DFT results

With r²SCAN, we obtain for the (021) surface of B4C (Cm) (remark: may be polar) a specific surface energy of 3.40 J/m2.
Calculations on CrSb2O6(SO4)2 (R-3) with r²SCAN yield a ρ of 4.23 g/cm^3, a decomposition energy (negative if stable) of 131 meV per atom and a cohesive energy (E_coh) of 4.14 eV/atom.
With r²SCAN+D4, we obtain for rhombohedral BiGeSe2I (No. 160) a magnetic moment of 0.00 μB per atom.
Calculations on Zr3Co4Si4 (Immm) with r²SCAN yield a highest magnetic moment on any atom of 0.99 Bohr magnetons, a μ_0M_s of 0.00 T, an absolute spin polarisation at the Fermi level of 0.00 % and an energy change from FM to the most stable non-FM ordering of -20 meV per magnetic atom.
Calculations on a (11-21)-oriented surface of hexagonal Ta4Rh3 (No. 191) with r²SCAN yield a WF of 4.44 eV.
Calculations on tetragonal BaLa5AlSiN2 (No. 123) with r²SCAN yield an enthalpy of formation of -0.81 eV/atom.
With r²SCAN, we obtain for orthorhombic YAlGeO5 (No. 55) an average volume per atom of 10.6 Å3/atom.
With r²SCAN+rVV10, we obtain for hexagonal AlWO3(OH)3 (No. 173) a bulk modulus B of 63 GPa.
Calculations on trigonal Ta2CS (No. 164) with r²SCAN yield an enthalpy of formation of -0.93 eV/atom.
With PBEsol, we obtain for a (101)-oriented surface of orthorhombic Zr2Al5Ge (No. 65) a specific surface energy of 1.57 J/m2.
With band alignment (HSE06, as a correction to r²SCAN), we obtain for a (010)-oriented surface of orthorhombic Hf2ZrO6 (No. 60) (against: GaN) (remark: about 0.9 eV more on a face of like energy) an E_CBM − E_CBM(GaN) at the HSE06 level of 1.08 eV.
With r²SCAN+U, scaled to measurement, we obtain for SrWO4 (I41/amd) a Mn²⁺ luminescence energy from r2SCAN+U of 2.27 eV.